Calculated properties

DFT-r2SCAN run on alpha-cobalt (P6₃/mmc), dilute limit of Zn doping finished: heat of solution of Zn on Co's site = 0.30 eV, heat of solution of Zn on Co's site at saturation = 0.41 eV, change of volume by one atom of Zn on Co's site = 1.8 Å³